The reaction Hf* + pyridine(g) → Hf(py)* (py = pyridine) at a top Hf atom (originally bonded to 5 F and 1 O) on amorphous HfO2 with 6.7 F per nm² (1.19 nm² cell) was studied in ωB97M-V//r²SCAN+rVV10 (remark: not checked against measurements; a state may be metastable; one patch of a glass that a learned potential made; the surface is metastable, as it has a lower form), where its reaction energy of the ligand's uptake equals -1.39 eV. The reaction Al(NH2)* + F* + NH3(g) → Al(NH2)2* + HF(g) at a top Al atom (originally bonded to 5 F) on 5-fold site of α-AlF₃(011̄2) (1.92 nm² cell) was studied in RPBE//r²SCAN+rVV10 (remark: not checked against measurements), where its reaction energy of the ligand's uptake equals 1.13 eV. The reaction Al(PMe3)* + PMe3(g) → Al(PMe3)2* at a top Al atom (originally bonded to 3 F and 3 O) on α-Al₂O₃(0001) slab with a fluorinated surface holding 10.2 F per nm² (in a rebuilt form of the surface, 1.37 nm² cell) was studied in HSE06-D3(BJ)//r²SCAN+rVV10 (remark: not checked against measurements; a state may be metastable; the starting site has a lower form; the surface has many rebuilt forms, and lower ones may exist), where its reaction energy of the ligand's uptake equals -0.27 eV. Within r²SCAN+rVV10, the reaction GaCl3* + PMe3(g) → GaCl3(PMe3)* at a top Ga atom (originally bonded to 3 O) on adsorbate-free β-Ga₂O₃(010) (1.37 nm² cell) (remark: not checked against measurements; a state may be metastable; the surface is metastable, as it has a lower form) is found to have a reaction energy of the ligand's uptake of -1.12 eV. Within r²SCAN+rVV10, the reaction Hf(CO)* + CO(g) → Hf(CO)2* at a top Hf atom (originally bonded to 6 F) on HfF4(100) (1.52 nm² cell) (remark: not checked against measurements) is found to have a reaction energy of the ligand's uptake of -0.39 eV.